DFT results

| Crystal | Symmetry | Method | ΔEf [eV per atom] |
|---|---|---|---|
| Ni5Al3 | Cmmm | r2SCAN meta-GGA | -0.52 |